Computed values

Task: estimate the HSE06 ΔSCF on r2SCAN+rVV10 geometries result for a surface Zr atom (bonded to 6 O, and to N of the adsorbate; 1.5 Å below the adsorbate-free surface's top heavy atom; one of 2 alike) beside intact adsorbed HfCp(NMe2)3 on OH-terminated m-ZrO2(-111) (4.5 bridging OH nm⁻²) (coverage 0.75 per nm²) (remark: its lab check passed, but had no case like this; partly dissociated, with a bond stretched by over 18%; at best metastable, as a reacted form is lower; a bond of the surface opens; less sure, as electrons probably drifted into a level that the hole pulls down; less sure for a transition metal in a compound).
Answer: Zr 3d5/2 relative binding energy (substrate line set to zero) 0.00 eV